| compound | space group | case | theory | calculated Eg^dir [eV] |
|---|---|---|---|---|
| monoclinic GeO4Sr2 | #11 | - | DD-r²SCANH | 7.174 |
| PtZnF6 | R-3 | on the lattice of PtHgF6 | HLE17 | 2.193 |